Calculated properties

We ran PET-OMat-S (machine-learned potential) on In4AlP4As [I-4m2] and found that its shear modulus (Hill average) is 32.90 GPa, its Young's modulus (Hill average) is 83.54 GPa, its elastic constant C11 is 111.5 GPa, its elastic constant C12 is 24.48 GPa, its elastic constant C13 is 45.90 GPa and its elastic constant C33 is 88.31 GPa.
We ran rVV10 on Ti5RhPd4 [P4/mmm] and found that its density of states within about 0.2 eV of the Fermi level is 1.265 states/eV per atom.